Calculated properties

HISS predicts that CdGaNO (Pca21) has an average electron effective mass of 0.23 m₀.

PBEsol+D3(BJ) gives Na4Sr2SeS3 (#8) an average electron effective mass of 0.26 m₀.

AM05 gives BiInRb2I6 (#146) an average electron effective mass of 0.21 m₀.

HLE17 gives a sheet of InSbSSe2 (#156) (2 layers) an average electron effective mass of 0.23 m₀.

SG4 predicts that BeOsSi (I4mm) has an average electron effective mass of 0.51 m₀.

DFT-PBEsol gives LuFrS2 (#194) an average electron effective mass of 0.42 m₀.

SCAN+rVV10 gives CdZnCu4Si2S4Se4 (#1) an average electron effective mass of 0.17 m₀.

DFT-HSE06 gives GaCuZnBeSe4 (#82) an average electron effective mass of 0.16 m₀.